Calculated properties

## lithium antimonide (Li$_{3}$Sb) (Fm$\bar{3}$m, no. 225), +1.6% biaxial strain in the (001) plane, other dimensions held
r²SCAN results
electron effective mass: 0.36 m_0

## zinc-blende SiGe (F-43m), -1% biaxial strain in the (001) plane
r²SCAN results
electron effective mass: 0.26 m_0

## GeSiC2 (P-4m2), +0.5% uniaxial strain along [001]
vdW-DF-cx results
electron effective mass: 0.30 m_0

## hexagonal lanthanum oxysulfide, at 8 GPa
LDA results
remark: doubtful
electron effective mass: 0.89 m_0

## nitratine (sodium nitrate) (R$\bar{3}$c, no. 167)
PBEsol results
electron effective mass: 2.47 m_0

## antifluorite lithium telluride, +2.4% uniaxial strain along [111], other dimensions held
PBE results
electron effective mass: 0.37 m_0

## zinc blende boron phosphide, +3.38% shear strain between [110] and [001]
GFN1-xTB (tight binding) results
remark: doubtful
electron effective mass: 0.52 m_0
expt.: unstrained BP (zincblende, F-43m): electron mass 0.67 m_e (300 K)

## zinc telluride (ZnTe), -1% biaxial strain in the (110) plane
rSCAN results
electron effective mass: 0.12 m_0
expt.: unstrained ZnTe (cubic, F-43m): electron mass 0.122 m_e

## Zn$_{3}$S$_{2}$Se (I$\bar{4}$m2, no. 119)
mBJ results
electron effective mass: 0.24 m_0

## ScGaN2 (R-3m)
r2SCAN+rVV10 results
electron effective mass: 0.52 m_0

## NaCl-type strontium telluride, +1.2% biaxial strain in the (110) plane
PBEsol results
remark: doubtful
electron effective mass: 0.33 m_0

## Ga$_{4}$PAs$_{3}$ (P$\bar{4}$3m, no. 215)
PBEsol results
electron effective mass: 0.05 m_0
expt.: GaP0.25As0.75 (alloy, F-43m): electron mass 0.15 m_e (5.7e+18 carriers per cm³, 300 K, n-type, reflectivity and Faraday rotation)

## HfSiC2 (P3m1)
revPBE results
electron effective mass: 0.38 m_0

## lithium fluoride (LiF), at 3 GPa
GLLB-SC results
electron effective mass: 0.92 m_0

## ScInN$_{2}$ (R$\bar{3}$m, no. 166)
PBE results
electron effective mass: 0.72 m_0

## GaAl$_{2}$N$_{3}$ (I4/mmm, no. 139)
PBE results
electron effective mass: 0.46 m_0